Computed values

The point defect In_Cd in DyNi4Cd intermetallic (F-43m) (1 in every 4 substituted) was studied in DFT (PBEsol) (remark: not the ground state), where its lattice constant a equals 6.912 Å, its mean distance from the doped site to its 16 nearest neighbours equals 2.897 Å and its change in volume per atom equals 0.251 %.

the Sc5AsSe5(100) surface (C2/m) (film 11.4 angstroms in thickness) was studied in mBEEF, where its density of states within about 0.2 eV of the Fermi level equals 0.535 states/eV per atom.